1. Pm-3m ScPt(110)/P4mm PbTiO3(100) interface: r²SCAN+rVV10 shortest distance across 2.00 Å, interface dipole 0.0798 eV
2. P6_3/mmc Ti2AlN(0001)/F-43m BeSe(110) Schottky contact: r²SCAN+rVV10 with HSE06 band edges (remark: this method failed a lab check: a barrier's change between two metals on one substrate) electron barrier 0.881 eV, hole barrier 2.45 eV
3. FeB-type ZrGe: DFT-r2SCAN volume 18.8 Å³ per atom
4. Fm-3m Al(110)/I4mm Pb2ZrTiO6(110) [perovskite (100)] interface: r²SCAN+rVV10 shortest distance across 1.78 Å, interface dipole 1.19 eV
5. Fm-3m TbAs(100) on Fm-3m Ni(111): r²SCAN+rVV10 work of separation 2.47 J/m², shortest distance across 2.39 Å, contact potential -1.00 eV
6. Cmc21 BaZnF4(010) on Pm-3m BaSnO3(110), fit 2: r²SCAN+rVV10 work of separation 1.27 J/m², shortest distance across 1.91 Å, interface dipole -0.128 eV
7. R3m Sb2TeSe2(0001)/R-3c Al2O3(0001) heterojunction: r²SCAN+rVV10 with HSE06 band edges valence offset (film less substrate) 1.93 eV, conduction offset (film less substrate) -5.76 eV
8. Sc2FeSi2 (C2/m, monoclinic): DFT-r2SCAN density 4.07 g/cm³, energy above competing phases -6 meV/atom, states at Fermi level 0.39 per eV per atom